r²SCAN with HSE06 band edges gives the K interstitial in zinc-blende GeSi in F-43m (best-case growth conditions for incorporation, μ_K = -0.58 eV with the elemental standard state as zero) (remark: a lower state may be missing; not checked against measurements) a defect formation energy ΔHD,q (q = +1, EF = EV) of 3.87 eV and an E_form (EF at midgap) of 4.42 eV.

LAK on r²SCAN geometries gives an O atom (bonded to 2 In, 1 Ga and 1 Zn; 3.03 Å from the defect) at interstitial H (charge -1; as H on metal; nearest metals Zn at 1.5 Å, Ga at 2.5 Å, Ga at 2.7 Å, In at 2.9 Å and Ga at 3.0 Å) in amorphous InGaZnO4 (cooled at 3 K/ps) (remark: such values missed their lab check; a learned potential made the glass; usually not the lowest form at this charge; includes a lasting rearrangement of the glass) a ¹⁷O quadrupolar coupling constant C_Q of 2.49 MHz.

ωB97M-V//ωB97X-D3(BJ) gives the gas-phase ion-pair formation e⁻ + Mo(tBu)Cl5 → Mo(tBu)Cl4⁺ (as loosely held pieces) + Cl⁻ + e⁻ (remark: not checked against measurements; far from the other functionals; the neutral has a lower form) a thermochemical threshold at 0 K of 4.42 eV.

CCSD(T)//ωB97X-D3(BJ) predicts that cleavage of the TaCl₂Br–Br bond in gas-phase TaCl₂Br₂ (remark: not checked against measurements; a ground state's spin is unsure) has a bond cleavage energy at 0 K of 3.74 eV.

B2GP-PLYP-D3(BJ)//ωB97X-D3(BJ) predicts that the ZrBr + O⁻ channel of DEA to gaseous ZrOBr (remark: not checked against measurements; a ground state's spin is unsure) has a thermochemical threshold at 0 K of 6.68 eV.

G₀W₀@r²SCAN + r²SCAN relaxation energies gives the Ag interstitial in aluminum arsenide (AlAs) (remark: a lower state may be missing; less sure for a partly filled d or f shell; not converged with the cell's size; not checked against measurements) a (1+/0) defect level above the top of the valence band of 2.09 eV.

r²SCAN on r²SCAN+rVV10 geometries predicts that an N atom (in C9H17HfN2; bonded to 2 C and Hf) of reacted HfCp(NMe2)3 (split into C9H17HfN2 (on Mo and O) and C2H6N (on Mo)) on p(2×1)-O/Mo(110) (0.5 ML, threefold hollow) (surface coverage 0.89 nm⁻²) (remark: other products may be lower; the hole is probably overscreened in this small cell) has a Q_Bader of N (final state, incl. core-hole charge) of -1.18 e and a change in adsorbate Bader electron population from the ground state to the core-hole state (overestimates electron transfer) of 0.53.

r2SCAN gives a single O atom inserted into amorphous TaC (one cell, most stable site, distances to neighboring Ta atoms 2.03, 2.12, 2.12 and 2.36 Å, without ZPE correction) (remark: not checked against measurements; a learned potential made the glass) a solution energy E_sol at the lowest-energy site (per atom, referenced to triplet O₂ gas) of -3.80 eV.